First-principles data

HSE06 on r2SCAN geometries predicts that InAs (F-43m) with Ga on 6.25% of the In sites (1.1×10²¹ cm⁻³) (periodic array of neutral dopants, at the undoped r2SCAN+rVV10 lattice, no spin-orbit coupling) (remark: this method missed its lab check) has a calculated doping-induced band gap change between the host-like band edges of -0.046 eV. DFT-r2SCAN gives rhombohedral InGaZnO4 (R3m) with H substituting for 6.25% of the O (3.1×10²¹ dopants per cm³) (crystal with Ga and Zn in separate layers, periodic array of neutral dopants, site beside 1 Ga and 3 Zn, at the undoped r2SCAN lattice, no spin-orbit coupling) (remark: the same calculation in HSE06 missed its lab check) a calculated doping-induced band gap change between the host-like band edges of 0.660 eV. HSE06 on r2SCAN geometries gives β-Ga2O3 (C2/m) with In on 8.33% of the Ga sites (3.2×10²¹ cm⁻³) (periodic array of neutral dopants, site beside 6 O, at the undoped r2SCAN lattice, no spin-orbit coupling) (remark: this method missed its lab check) a calculated doping-induced band gap change between the host-like band edges of 0.044 eV. HSE06 on r2SCAN geometries gives Ga-substituted ZnO (P63mc, Zn-site dopant fraction 2.78%, dopant concentration 1.2×10²¹ cm⁻³) (neutral dopants arranged periodically, fixed undoped r2SCAN cell, without spin-orbit interaction) (remark: this method missed its lab check) a calculated doping-induced band gap change between the host-like band edges of -0.174 eV. DFT-r2SCAN predicts that diamond-structure Ge (Fd-3m) in which In replaces 0.463% of the atoms (N_In = 2.0×10²⁰ cm⁻³) (neutral dopants arranged periodically, fixed undoped r2SCAN cell, without spin-orbit interaction, Ec evaluated at L) (remark: the same calculation in HSE06 missed its lab check; the band edge that is followed isn't the host's outermost in this method) has a calculated doping-induced band gap change between the host-like band edges of -0.023 eV. LAK on r2SCAN geometries gives 4H-SiC (P63mc) with B on 0.781% of the Si sites (3.8×10²⁰ cm⁻³) (periodic array of neutral dopants, site beside 4 C (hexagonal), at the undoped r2SCAN lattice, site symmetry 3m, no spin-orbit coupling) (remark: the same calculation in HSE06 missed its lab check; another form is close in energy, and other methods may prefer it) a calculated doping-induced band gap change between the host-like band edges of -0.059 eV. LAK on r2SCAN geometries predicts that SiGe (F-43m) with Ga on 0.926% of the Si sites (2.2×10²⁰ cm⁻³) (ordered alloy, periodic array of neutral dopants, at the undoped r2SCAN lattice, no spin-orbit coupling) (remark: the same calculation in HSE06 missed its lab check) has a calculated doping-induced band gap change between the host-like band edges of -0.032 eV. LAK on r2SCAN geometries gives Si3Ge:Bi (P-4m2, [Bi] = 2.5×10²⁰ cm⁻³, 2.08% of Ge sites) (ordered alloy, neutral dopants in a periodic supercell, undoped r2SCAN lattice parameters, without SOC) (remark: the same calculation in HSE06 missed its lab check) a calculated doping-induced band gap change between the host-like band edges of -0.096 eV. HSE06 on r2SCAN geometries predicts that GaN (P63mc) with O on 6.25% of the N sites (2.7×10²¹ cm⁻³) (periodic array of neutral dopants, at the undoped r2SCAN lattice, no spin-orbit coupling) (remark: this method missed its lab check) has a calculated doping-induced band gap change between the host-like band edges of -0.555 eV. TASK on r2SCAN+rVV10 geometries predicts that 2H-WS2 (P63/mmc) with a substitutional As_S density of 7.7×10²⁰ cm⁻³ (2.08% of the S sublattice) (layered bulk, periodic dopants (q = 0), undoped r2SCAN+rVV10 cell, w/o SOC) (remark: the same calculation in HSE06 missed its lab check) has a calculated doping-induced band gap change between the host-like band edges of -0.074 eV. TASK on r2SCAN geometries gives cubic In2O3 (space group Ia-3) in which Ga replaces 1.56% of the In atoms (4.8×10²⁰ cm⁻³) (neutral dopant in a periodic supercell, site coordinated by 6 O, undoped r2SCAN lattice parameters, site symmetry -3, without SOC) (remark: the same calculation in HSE06 missed its lab check; another form is close in energy, and other methods may prefer it) a calculated doping-induced band gap change between the host-like band edges of -0.014 eV. DFT-r2SCAN predicts that diamond-structure Ge (Fd-3m) in which B replaces 0.463% of the atoms (N_B = 2.0×10²⁰ cm⁻³) (neutral dopants arranged periodically, fixed undoped r2SCAN cell, without spin-orbit interaction, Ec evaluated at L) (remark: the same calculation in HSE06 missed its lab check; the band edge that is followed isn't the host's outermost in this method) has a calculated doping-induced band gap change between the host-like band edges of -0.009 eV. DFT-r2SCAN gives diamond-structure Si (Fd-3m) in which Al replaces 1.56% of the atoms (N_Al = 7.7×10²⁰ cm⁻³) (neutral dopants arranged periodically, fixed undoped r2SCAN cell, without spin-orbit interaction) (remark: the same calculation in HSE06 missed its lab check) a calculated doping-induced band gap change between the host-like band edges of -0.068 eV. LAK on r2SCAN geometries gives SiGe (F-43m) with Sb on 1.56% of the Si sites (3.7×10²⁰ cm⁻³) (ordered alloy, periodic array of neutral dopants, at the undoped r2SCAN lattice, no spin-orbit coupling) (remark: the same calculation in HSE06 missed its lab check) a calculated doping-induced band gap change between the host-like band edges of -0.013 eV. DFT-r2SCAN predicts that GaN (P63mc) with Sn on 2.08% of the Ga sites (9.2×10²⁰ cm⁻³) (periodic array of neutral dopants, at the undoped r2SCAN lattice, no spin-orbit coupling) (remark: the same calculation in HSE06 missed its lab check) has a calculated doping-induced band gap change between the host-like band edges of -0.096 eV. LAK on r2SCAN geometries predicts that Ta-substituted β-Ga2O3 (C2/m, Ta on Ga sites, Ta/(Ta+Ga) = 8.33 at.%, 3.2×10²¹ cm⁻³) (neutral dopant in a periodic supercell, site coordinated by 6 O, undoped r2SCAN lattice parameters, without SOC) (remark: the same calculation in HSE06 missed its lab check; dopant states pin the Fermi level, so the carrier count is an estimate) has a calculated doping-induced band gap change between the host-like band edges of 0.192 eV. DFT-r2SCAN predicts that 4H-SiC (P63mc) with a substitutional In concentration of 1.0×10²¹/cm³ (2.08% of C lattice sites) (uncharged dopants in a regular array, each on a hexagonal site next to 4 silicon atoms, r2SCAN lattice as before doping, 3m symmetry at the dopant, SOC ignored) (remark: not checked against measurements; another form is close in energy, and other methods may prefer it) has a calculated doping-induced band gap change between the host-like band edges of 0.194 eV. HSE06 on r2SCAN geometries gives InAs (space group F-43m) doped with 5.6×10²⁰ cm⁻³ Ge occupying 3.12% of the In sublattice (periodically repeated neutral impurity, at the pure host's r2SCAN+rVV10 lattice constants, SOC not included) (remark: this method missed its lab check) a calculated doping-induced band gap change between the host-like band edges of -0.158 eV. HSE06 on r2SCAN geometries predicts that S-substituted ZnO (P63mc, O-site dopant fraction 2.78%, dopant concentration 1.2×10²¹ cm⁻³) (neutral dopants arranged periodically, fixed undoped r2SCAN cell, without spin-orbit interaction) (remark: this method missed its lab check) has a calculated doping-induced band gap change between the host-like band edges of -0.100 eV. LAK on r2SCAN geometries predicts that 4H-SiC (P63mc) with a substitutional Sn concentration of 1.3×10²¹/cm³ (2.78% of Si lattice sites) (uncharged dopants in a regular array, each on a hexagonal site next to 4 carbon atoms, r2SCAN lattice as before doping, 3m symmetry at the dopant, SOC ignored) (remark: the same calculation in HSE06 missed its lab check; another form is close in energy, and other methods may prefer it) has a calculated doping-induced band gap change between the host-like band edges of -0.030 eV. TASK on r2SCAN geometries gives F-substituted In2O3 (Ia-3, 4.17% of the O sublattice, dopant concentration 1.9×10²¹ cm⁻³) (neutral dopants arranged periodically, fixed undoped r2SCAN cell, without spin-orbit interaction) (remark: the same calculation in HSE06 missed its lab check) a calculated doping-induced band gap change between the host-like band edges of -0.133 eV. HSE06 on r2SCAN geometries gives ZnO (space group P6_3mc) doped with 8.8×10²⁰ cm⁻³ of Al replacing 2.08% of the Zn atoms (neutral dopants arranged periodically, fixed undoped r2SCAN cell, without spin-orbit interaction) (remark: this method missed its lab check) a calculated doping-induced band gap change between the host-like band edges of -0.092 eV. TASK on r2SCAN geometries predicts that diamond-structure Ge (Fd-3m) in which B replaces 0.781% of the atoms (N_B = 3.4×10²⁰ cm⁻³) (neutral dopants arranged periodically, fixed undoped r2SCAN cell, without spin-orbit interaction, Ec evaluated at L) (remark: the same calculation in HSE06 missed its lab check; the band edge that is followed isn't the host's outermost in this method) has a calculated doping-induced band gap change between the host-like band edges of -0.021 eV. DFT-r2SCAN predicts that Be-substituted GaN (P63mc, Ga-site dopant fraction 6.25%, dopant concentration 2.7×10²¹ cm⁻³) (neutral dopants arranged periodically, fixed undoped r2SCAN cell, without spin-orbit interaction) (remark: the same calculation in HSE06 missed its lab check) has a calculated doping-induced band gap change between the host-like band edges of 0.031 eV.